Calculated properties

At the HSE level, AgCu₂Sn (I4̄m2, no. 119) (lattice parameters set to AgCu₂Al values) shows a density of states within about 0.2 eV of the Fermi energy of 0.175 states/eV per atom and a mean Fermi velocity ⟨v_F⟩ of 13.63 10⁵ m/s.

At the LDA level, MgScSi₂ (P4/mmm, no. 123) shows a density of states within about 0.2 eV of the Fermi energy of 0.493 states/eV per atom and a mean Fermi velocity ⟨v_F⟩ of 6.033 10⁵ m/s.

At the revTPSS level, orthorhombic MoB ((100) biaxial strain, ε = +3.6%) shows a density of states within about 0.2 eV of the Fermi energy of 0.484 states/eV per atom, a mean Fermi velocity ⟨v_F⟩ of 5.605 10⁵ m/s, an E_strained − E_unstrained of 48.49 meV atom⁻¹ and an average in-plane normal stress (+ tensile, − compressive) of 20.19 GPa.

According to HSE, BaRuRhP₂ (I4̄m2, no. 119) has a density of states within about 0.2 eV of the Fermi energy of 0.264 states/eV per atom, a G_Hill of 57.65 GPa, a polycrystalline Young's modulus (Hill) of 145.4 GPa, a C11 of 235.0 GPa, a C12 of 85.99 GPa and a C13 of 49.84 GPa.

According to GGA-PBEsol, MoPtAl₂ (P4/mmm, no. 123) has a density of states within about 0.2 eV of the Fermi energy of 0.660 states/eV per atom, a mean Fermi velocity ⟨v_F⟩ of 3.607 10⁵ m/s, a G_Hill of 66.35 GPa, a polycrystalline Young's modulus (Hill) of 178.7 GPa, a C11 of 280.9 GPa and a C12 of 134.8 GPa.

At the HSEsol level, Y3NiCu2Al3 (P-62m) shows a density of states within about 0.2 eV of the Fermi energy of 0.587 states/eV per atom.

At the mBEEF level, Ga₃Al₂N₂Sb₃ (I4̄m2, no. 119) shows a density of states within about 0.2 eV of the Fermi energy of 0.299 states/eV per atom.

At the HSE level, Y₂Hf₂GeSi (P4mm, no. 99) (lattice parameters set to Y₂Ti₂GeSi values) shows a density of states within about 0.2 eV of the Fermi energy of 0.586 states/eV per atom.

According to r²SCAN, NbAu4 (I4/m) has a density of states within about 0.2 eV of the Fermi energy of 0.843 states/eV per atom.

At the HSE level, SnGe (P3̄m1, no. 164) shows a density of states within about 0.2 eV of the Fermi energy of 0.127 states/eV per atom.

According to HSE06+D3(BJ), Al₂N (R3̄m, no. 166) has a density of states within about 0.2 eV of the Fermi energy of 0.141 states/eV per atom.

According to M06-SX, 1T-SiTe₂ (P3̄m1, no. 164) ((0001) biaxial strain, ε = +1.2%) has a density of states within about 0.2 eV of the Fermi energy of 0.271 states/eV per atom and a mean Fermi velocity ⟨v_F⟩ of 6.348 10⁵ m/s.

At the rVV10 level, MoVS₂Se₂ (P3m1, no. 156) (under 2 GPa) shows a density of states within about 0.2 eV of the Fermi energy of 0.290 states/eV per atom, a spin polarization near E_F of -54.02 % and a maximum spin magnetic moment on a single atom of 0.749 μB.

At the HSE level, Ba2Au (P-3m1) (+4.5% shear strain between [11-20] and [0001]) shows a density of states within about 0.2 eV of the Fermi energy of 0.697 states/eV per atom, a mean Fermi velocity ⟨v_F⟩ of 4.896 10⁵ m/s, an E_strained − E_unstrained of 1.363 meV atom⁻¹ and a shear stress of 0.185 GPa.

According to LDA, MnIrPtAu (Pmmm, no. 47) (remark: not the ground state) has a density of states within about 0.2 eV of the Fermi energy of 0.967 states/eV per atom, a mean Fermi velocity ⟨v_F⟩ of 3.265 10⁵ m/s, a spin polarization near E_F of 40.46 % and a maximum spin magnetic moment on a single atom of 3.323 μB.

At the AM05 level, Hf2ZrC2N (I4mm) shows a density of states within about 0.2 eV of the Fermi energy of 0.211 states/eV per atom.

At the LDA level, rhombohedral Ni₃Se₂ (R32, no. 155) shows a density of states within about 0.2 eV of the Fermi energy of 0.422 states/eV per atom.

According to r²SCAN, Cu₄Sn (I4/m, no. 87) ((001) biaxial strain, ε = -1.6%) has a density of states within about 0.2 eV of the Fermi energy of 0.252 states/eV per atom, an E_strained − E_unstrained of 2.992 meV atom⁻¹ and an average in-plane normal stress (+ tensile, − compressive) of -2.511 GPa.

At the r2SCAN+SOC level, L12 NbRh₃ ((111) biaxial strain, ε = -1%) shows a density of states within about 0.2 eV of the Fermi energy of 0.514 states/eV per atom, a mean Fermi velocity ⟨v_F⟩ of 5.551 10⁵ m/s, an E_strained − E_unstrained of 5.562 meV atom⁻¹ and an average in-plane normal stress (+ tensile, − compressive) of -6.301 GPa.

According to GGA-PBEsol, TiNbAu (P4/nmm, no. 129) has a density of states within about 0.2 eV of the Fermi energy of 0.909 states/eV per atom.

At the GGA-PBEsol level, LuAuSi (P63/mmc) (remark: doubtful) shows a density of states within about 0.2 eV of the Fermi energy of 0.335 states/eV per atom.

According to GGA-PBEsol, TiVC₂ (P6₃/mmc, no. 194) has a density of states within about 0.2 eV of the Fermi energy of 0.670 states/eV per atom, a G_Hill of 141.5 GPa, a polycrystalline Young's modulus (Hill) of 366.0 GPa, a C11 of 528.0 GPa, a C12 of 148.3 GPa and a C13 of 210.2 GPa.

At the GGA-PBEsol level, PdTeSe₄ (C2/m, no. 12) shows a density of states within about 0.2 eV of the Fermi energy of 0.276 states/eV per atom.

At the SCAN level, Nb₂B (R3m, no. 160) shows a density of states within about 0.2 eV of the Fermi energy of 0.708 states/eV per atom.

According to GAM, InAg₄Sn (C2/m, no. 12) (remark: doubtful: it relaxed to a cell whose proportions differ from the given one's by over 8%) has a density of states within about 0.2 eV of the Fermi energy of 0.283 states/eV per atom.

At the LDA level, Pd₃TeS₃Se₂ (P3m1, no. 156) shows a density of states within about 0.2 eV of the Fermi energy of 0.412 states/eV per atom.

At the r²SCAN level, ZrTaRh₂ (P4/mmm, no. 123) shows a density of states within about 0.2 eV of the Fermi energy of 0.697 states/eV per atom and a mean Fermi velocity ⟨v_F⟩ of 3.453 10⁵ m/s.

At the WC level, AuNiSn (P4/nmm) shows a density of states within about 0.2 eV of the Fermi energy of 0.611 states/eV per atom.

According to HSE, NiAs-type CrTe (P63/mmc) has a density of states within about 0.2 eV of the Fermi energy of 0.294 states/eV per atom, a spin polarization near E_F of 100 % and a maximum spin magnetic moment on a single atom of 4.075 μB. When it is measured, the ordered moment is 2.45 μB (NiAs type, for Cr).

At the OFR2 level, GaSnSb (P-3m1) (+1.5% uniaxial strain along [1-100]) shows a density of states within about 0.2 eV of the Fermi energy of 0.026 states/eV per atom, an E_strained − E_unstrained of 1.517 meV atom⁻¹ and a longitudinal stress in uniaxial tension (+) or compression (−) of 0.992 GPa.

According to r²SCAN, Zn₃In (R3̄m, no. 166) has a density of states within about 0.2 eV of the Fermi energy of 0.290 states/eV per atom, a mean Fermi velocity ⟨v_F⟩ of 12.81 10⁵ m/s, a free-carrier plasma energy averaged over all directions of 10.10 eV, an intraband plasma energy for polarisation parallel to the basal plane of 10.78 eV, a c-axis Drude plasma frequency of 8.577 eV and a ρ × λ (directional average) of 7.699 10⁻¹⁶ Ω m².

According to rev-vdW-DF2, LiScCuAl (F4̄3m, no. 216) has a density of states within about 0.2 eV of the Fermi energy of 0.136 states/eV per atom, a G_Hill of 61.88 GPa, a polycrystalline Young's modulus (Hill) of 147.5 GPa, a C11 of 135.8 GPa, a C12 of 51.65 GPa and a C44 of 80.17 GPa.